{"formula": "BaCuSF", "sg": "P4/nmm", "case": "Pm_Cu center, defect formation energy minimized over growth conditions", "xc": "r2SCAN with HSE06 band edges", "remark": "further charges may be stable", "defect formation energy of the +2 charge state for EF at the valence band edge [eV]": 2.10, "defect formation energy of the +1 charge state for EF at the valence band edge [eV]": 3.76, "defect formation energy of the 0 charge state for EF at the valence band edge [eV]": 5.67, "defect formation energy of the -1 charge state for EF at the valence band edge [eV]": 8.04, "defect formation energy of the -2 charge state for EF at the valence band edge [eV]": 10.38, "defect formation energy of the -3 charge state for EF at the valence band edge [eV]": 13.19}